Calculations on interstitial H in the near-interface region of the Al₂SiO₅/GaN(0001) system (2.8 Å into a-Al₂SiO₅ from interface 2, N-face GaN(000-1)/a-Al₂SiO₅, bonded to 1 O for q = +1, to 1 Al for q = -1, EF = VBM of GaN, relative to H₂ molecules) with HSE06 hybrid DFT (remark: one site in one model; not converged with the cell's size; not checked against measurements) yield a formation energy (q = -1) of 3.90 eV.
With LDA on r2SCAN+rVV10 geometries, we obtain for a free-standing (001) slab of monoclinic (P21/c) ZrO₂ with 6 cation layers (2 × 1 lateral supercell, no passivation, Ta_Zr ×1 and N_O ×1 per 54 Å² cell, dopants in the second cation plane) (remark: the same calculation in r2SCAN+rVV10 missed its lab check) a Ta dopant segregation energy from the center of the film (negative favors segregation) of -0.031 eV per Ta.
Calculations on amorphous SiOCN with 11% H and one added Ir atom (Fermi energy at midgap) with PBEsol on r2SCAN geometries (remark: not checked against measurements; the glass is a bond-switching model) yield an equilibrium charge state of 0.00 e.
Calculations on Ru(GeCl₃)₂(CO)₄ in the solid state (molecular crystal in the P21/c structure, primitive cell of 2 formula units) with rev-vdW-DF2 (remark: this method missed its lab check on differences between like compounds) yield a ΔZPE of sublimation of -3.3 kJ mol⁻¹.
Calculations on the reaction NH3* → NH2* + H* on Rh(211) precovered with 1.7 acac per nm² (1.78 nm² cell, acac: acetylacetonate) with optB88-vdW//rev-vdW-DF2 (remark: not checked against measurements) yield a ΔEr (each adsorbed species calculated separately) of -0.10 eV.
With PW6B95-D3(BJ)//ωB97X-D3(BJ), we obtain for an intermediate of the gas-phase reaction Hf(N(CH3)2)4 + Si(NH2)4 → Hf(N(CH3)2)3(NH2) + Si(NH2)3(N(CH3)2) (singlet, with both the old and the new bonds; second reactant: a molecular model of an amino group; surface modeled: silicon nitride) (remark: not checked against measurements) a relative enthalpy ΔH at 298 K (isolated reactants taken as zero) of -83.4 kJ mol⁻¹.
Calculations on a C atom (in C6H16NSi; bonded to H, N and 2 C; one of 2 alike) of reacted SiH3(NiPr2) (split into C6H16FNSi (with F from the slab, with no bond to the surface) and H (on Si)) on silicon (100) surface in the 2×1 reconstruction with one fluorine atom bonded to each dimer atom (coverage = 0.85/nm2) with HSE06 ΔSCF on r2SCAN+rVV10 geometries (remark: its lab check passed, but had no case like this; other products may be lower) yield a C 1s BE (vs. E_vac of the adsorbate-free surface, one-point calibration to experiment) of 291.38 eV.
Calculations on the reactant complex of the gas-phase oxidative addition Ir(MeCp) + Cl2 → Ir(MeCp)Cl2 (on the triplet surface) with ωB97M-V//ωB97X-D3(BJ) (remark: not checked against measurements; strong spin-orbit coupling is left out) yield a relative enthalpy ΔH at 298 K (isolated reactants taken as zero) of -11.8 kJ mol⁻¹.
With LDA on r2SCAN+rVV10 geometries, we obtain for an orthorhombic (Pca2_1) HfO₂(111) ferroelectric capacitor with Ru(0001) electrodes at zero bias (6 cation planes thick, hcp Ru strained to fit the film, abrupt single-domain model, polarization counted from cubic fluorite, with 1/2 O removed and 1/2 N added for each outermost cation at its top interface, polarized toward the top interface) (remark: not checked against measurements) an out-of-plane electric field Ez inside the film (negative if antiparallel to P) of -0.7 MV/cm.
Calculations on a Pt_Ga center in ZnInGaO₄ [R3m, rhombohedral] (ordered structure, neutral charge state with 1 unpaired electron, defect concentration 1×10²⁰ cm⁻³) with r2SCAN + T-matrix and Boltzmann transport (remark: this method missed its lab check; leaves out scattering by the defect's spin or reorientation; the real, disordered material conducts heat much less well) yield an average inverse relaxation time for phonon-defect scattering at 0.5 THz (mass term only) of 0.020 ns⁻¹, an average inverse relaxation time for phonon-defect scattering at 1 THz (mass term only) of 0.36 ns⁻¹, an average inverse relaxation time for phonon-defect scattering at 1.5 THz (mass term only) of 2.6 ns⁻¹, an average inverse relaxation time for phonon-defect scattering at 2 THz (mass term only) of 9.2 ns⁻¹, an average inverse relaxation time for phonon-defect scattering at 3 THz (mass term only) of 19 ns⁻¹ and an average inverse relaxation time for phonon-defect scattering at 4 THz (mass term only) of 43 ns⁻¹.
Calculations on tetragonal (P42/nmc) Hf₀.₇₅Zr₀.₂₅O₂ doped with 6.25 at.% Ti (cation basis) (stress-free, Hf₂₃Zr₇Ti₂O₆₄ SQS supercell, one configuration) with DFT-LDA (remark: not checked against measurements; the cell is held, and may deform if free; the atoms moved further after the cell was relaxed, which leaves some stress) yield a direction-averaged optical permittivity of 5.38.
With r2SCAN-D4/SMD//B3LYP-D4 with no outer waters, we obtain for the aqueous conversion of [Sc(C2O4)(OH)(H2O)4] (pentagonal bipyramidal, singlet, ligand bound by 2 carboxyl O) to [Sc(C2O4)(OH)(H2O)3] (octahedral, singlet, ligand bound by 2 carboxyl O) (balanced by liquid water; ligand, in any protonation state: oxalate) (remark: not checked against measurements) a change in standard Gibbs free energy at 25 °C of -3.6 kJ mol⁻¹.
Calculations on a Zn atom (bonded to 4 O; 2.81 Å from the defect) at an O vacancy (charge +2; the missing O was bonded to 2 In, 1 Ga and 1 Zn; nearest metals In at 2.0 Å, Ga at 2.1 Å, In at 2.6 Å, Zn at 2.8 Å and Zn at 3.2 Å) in a-In–Ga–Zn–O with cation ratio In:Ga:Zn = 3:1:2 with r2SCAN meta-GGA (remark: not checked against measurements; a learned potential made the glass; includes a lasting rearrangement of the glass; without the cell's charged background, about 0.2 eV higher per unit of positive charge; with the core hole its sign may differ) yield a Zn 1s binding energy shift in the initial-state approximation, relative to the Zn mean in the pristine film of 0.69 eV and an initial-state ΔBE(Zn 1s) vs. the same atom without the defect of 0.42 eV.
Calculations on gaseous [NbF5]2 (name: niobium pentafluoride dimer) with G0W0@ωB97X-D3(BJ)//ωB97X-D3(BJ) (remark: not checked against measurements) yield a vertical ionization energy from occupied level 13 (counted from the HOMO, degenerate levels as one) of 37.2 eV and a vertical ionization energy from occupied level 14 (counted from the HOMO, degenerate levels as one) of 38.1 eV.
With PBEsol ΔSCF on r2SCAN+rVV10 geometries, we obtain for a C atom (in CH3Al; bonded to 3 H and Al) of the adsorbed product of the step AlMe2* → AlMe* + Me* (earlier: AlMe3 monomer dissociates at its bond to Me) on clean Cu(111) surface (coverage = 1.14/nm2) (remark: not checked against measurements; the product may have lower forms; the hole is probably overscreened in this small cell) a ΔBE(C 1s) vs. C bonded to 3 H and Al in AlMe3(g) (adsorbate-free surface work function added) of -0.67 eV.
With RPBE//rev-vdW-DF2, we obtain for the elementary step *SiH₂Cl₂ → *SiHCl₂ + *H on Si-terminated C54-TiSi₂(111) in the presence of 4.4 preadsorbed CH₃CH(CH₃)O per nm² (in-plane cell area 1.36 nm²) (remark: not checked against measurements; the surface itself rearranges; the layer rearranges into a lower form than its reference; an adsorbed state may be short-lived; the layer rearranges into a higher form than its reference, and a lower one may exist; the layer has a lower arrangement that the search missed; the search may have missed a lower arrangement of the layer) a ΔEr (each adsorbed species calculated separately) of 1.59 eV.